DFT results

Task: estimate the r2SCAN+D3 result for trigonal SrCd2BrCl5 (P3m1).
Answer: volume 27.5 Å³ per atom

Q: What does r2SCAN, for the best-conducting or the mean polarisation give for tetragonal CaPd2As2 (I4/mmm)?
A: The lowest plasmon resonance energy (max-conductivity or avg. polarization) is 13.97 eV.

Task: estimate the r2SCAN result for LiNbO3-type ZnTiO3.
Answer: volume 10.3 Å³ per atom

Q: What does r2SCAN with independent particles and HSE06's gap give for orthorhombic Sr3MgTiN4 (Pnna)?
A: The independent-particle electronic dielectric constant is 5.26, the Abbe number is 12.9, the spread of the absorption onset energy E_onset between polarisations is 0.49 eV, the photovoltaic efficiency limit for an absorber thickness of 500 nm is 3.7 % and the α(589 nm) is 0.00 per μm.

Q: What does r2SCAN+rVV10 give for tetragonal TiNiCu (I4mm)?
A: The ΔEf is -0.31 eV/atom.

Task: estimate the PBEsol result for CaTiO3 (R3c).
Answer: calculated density 4.03 g/cm3
Experimentally, CaTiO3 (orthorhombic phase II, Pnma) has a density of 4.1 g/cm³ (298 K).

Task: estimate the r2SCAN result for ZrCuGe (I4/mmm).
Answer: calculated density 7.71 g/cm3, energy relative to competing phases -44 meV atom⁻¹, energy of cohesion 5.13 eV/atom and DOS at the Fermi level 0.27 per eV per atom

Q: What does r2SCAN give for orthorhombic BeGeN2 (Pna21)?
A: The calculated density is 4.96 g/cm3, the energy relative to competing phases is -161 meV atom⁻¹ and the energy of cohesion is 5.08 eV/atom.

Q: What does r2SCAN, from the optical spectrum give for orthorhombic KCu2S2 (Pnnm)?
A: The intraband plasma energy ħω_p is 1.95 eV.

Q: What does r2SCAN give for rhombohedral Li2Ca2(CO3)3 (R3)?
A: The frequency shift per unit pressure of the highest Gamma-point phonon is 5.59 cm⁻¹ per GPa, the mode Grüneisen parameter γi for the highest zone-centre optical mode is 0.18, the pressure coefficient of the highest-frequency Raman mode is 5.59 cm⁻¹ per GPa, the lowest Grüneisen coefficient of Brillouin-zone-centre vibrations with frequencies exceeding 50 cm⁻¹ is -1.33 and the bulk modulus from hydrostatic compression is 47 GPa.

Task: estimate the linear response in PBEsol result for cubic LiAuGe (F-43m).
Answer: dimensionless e-ph coupling constant 0.70

Q: What does r2SCAN+rVV10 give for monoclinic Li2LaGeN2 (P21/m)?
A: The calculated density is 4.87 g/cm3, the energy of cohesion is 4.35 eV/atom and the DOS at the Fermi level is 0.08 per eV per atom.

Task: estimate the r2SCAN+rVV10, from the Fermi surface result for Cs2Mo3S3 (P-6m2).
Answer: direction-averaged plasma frequency 2.25 eV

Task: estimate the r2SCAN+rVV10 result for tetragonal BaSbF (P4/nmm).
Answer: volume 28.4 Å³ per atom

Task: estimate the r2SCAN+rVV10 result for Y2C2HCl (C2/m).
Answer: calculated density 4.04 g/cm3, energy relative to competing phases 7 meV atom⁻¹, energy of cohesion 5.71 eV/atom and DOS at the Fermi level 0.19 per eV per atom

Task: estimate the r2SCAN result for trigonal Lu5(BO3)3(CO3)3 (P3).
Answer: electronic contribution to the dielectric constant 2.93, lowest optical phonon frequency at Γ 38 cm⁻¹ and frequency of the highest optical mode at the Γ point (LO–TO splitting included) 1624 cm⁻¹

Task: estimate the r2SCAN with the coupling to phonons result for orthorhombic BaCd2 (Imma).
Answer: electronic specific heat coefficient γ calculated with r2SCAN 6.11 mJ/(mol K²)

Task: estimate the HSE06, on the structure from r2SCAN, of the electrons alone, at long wavelengths result for orthorhombic RbGaO2 (Pbca).
Answer: refractive index from the HSE06 hybrid functional 1.712 and Δn (HSE06) 0.006

Task: estimate the r2SCAN+D4 result for trigonal ZrWMoO8 (P3m1).
Answer: ΔEf -2.61 eV/atom

Task: estimate the G₀W₀@r2SCAN, before the exciton result for Cd(OH)Br (R3m).
Answer: computed fundamental gap from G0W0 without electron–hole interaction 3.78 eV

Q: What does r2SCAN give for cubic Li2CaSi (Fm-3m)?
A: The maximum zone-center phonon frequency without the nonanalytic correction is 355 cm⁻¹, the frequency of the lowest-lying optical mode is 184 cm⁻¹ and the r.m.s. frequency √⟨ω²⟩ of the vibrational modes is 265 cm⁻¹.

Q: What does r2SCAN+rVV10 give for orthorhombic Lu2Ir2Al (Immm)?
A: The ΔEf is -1.03 eV/atom.

Q: What does r2SCAN give for Li2HfF6 (P-31m)?
A: The calculated density is 5.20 g/cm3, the energy relative to competing phases is -15 meV atom⁻¹ and the energy of cohesion is 5.36 eV/atom.

Task: estimate the Boltzmann equation in PET-OMAD, on a structure that the potential relaxed and DFT didn't result for orthorhombic Cs2PdAs2 (Cmcm) (temperature: 300).
Answer: direction-averaged lattice thermal conductivity at 300 K from the phonon BTE with a machine-learning interatomic potential 0.47 W/(m K), lattice thermal conductivity along the most conductive direction at 300 K from the Boltzmann transport equation with a machine-learned potential 0.63 W/(m K), lowest directional lattice thermal conductivity at 300 K from the Boltzmann transport equation with a machine-learning interatomic potential 0.33 W/(m K), κL anisotropy (max/min) at 300 K from the phonon BTE with an ML potential 1.88, κL,avg (300 K, isotopically pure, BTE, MLIP) 0.48 W/(m K) and MLIP-predicted mean relative line width of the phonon modes at 300 K from the Peierls-Boltzmann equation 5.6 %

Q: What does r2SCAN give for trigonal SrLuTcH6 (P3m1)?
A: The net magnetic moment μ is 0.00 μ_B/atom.

Task: estimate the r2SCAN+rVV10 result for trigonal LaIrI (P-3m1).
Answer: volume 31.8 Å³ per atom

Q: What does r2SCAN give for cubic LiCuSb (F-43m) (species: O2)?
A: The energy released on O2 uptake is 7.68 eV per molecule and the first-step gravimetric O2 capacity is 4.2 %.

Q: What does r2SCAN+D4 give for ThNBr (P4/nmm)?
A: The lowest optical phonon frequency at Γ is 76 cm⁻¹, the frequency of the highest optical mode at the Γ point (LO–TO splitting included) is 631 cm⁻¹ and the smallest principal static dielectric constant is 10.76.

Q: What does phonons alone in r2SCAN, at 300 K give for V2GaC MAX phase?
A: The electron λ_mfp(300 K) is 5.8 nm.

Q: What does r2SCAN give for Nb5Sb4 (I4/m)?
A: The net magnetic moment μ is 0.00 μ_B/atom.

Q: What does DD-r2SCANH with spin-orbit coupling give for tetragonal Rb2GaBrF4 (P4/mmm)?
A: The computed energy band gap is 6.20 eV.

Q: What does r2SCAN give for rhombohedral Ba2Hg2As (R-3m)?
A: The ΔEf is -0.91 eV/atom.